DFT results

| compound | space group | case | functional | result |
|---|---|---|---|---|
| Ge6Se5Te | C2/m | at 2 GPa | revM06 | calculated smallest valence-to-conduction band gap at the same k-point 1.358 eV |
| Zr2WRu3Si3 | Amm2 | - | MACE-MPA-0 (machine-learned potential) | bulk elastic modulus 227 GPa |
| Co$_{3}$Al$_{2}$B$_{2}$ | #65 | - | HISS | average volume per atom 9.3 Å³/atom |
| ZnBe2S2Se | C222 | - | r²SCAN | average volume per atom 15.7 Å³/atom |
| Hf2Ta3Bi4 | Cm | - | PET-MAD-S 1.6 (machine-learned potential) | lowest optical phonon frequency at Γ (imaginary shown as negative) 47.10 1/cm |
| MnCoB2 | Pmc21 | at 8 GPa | r²SCAN | calculated energy band gap 0.00 eV |
| Sr2Cu3O5 | Cmmm | - | r²SCAN | longest center-to-vertex distance in the Sr coordination polyhedron 2.626 Å |
| Li$_{2}$HgSiSe$_{4}$ | #31 | - | r2SCANh | calculated smallest valence-to-conduction band gap at the same k-point 2.435 eV; median optical excitation energy 6.409 eV |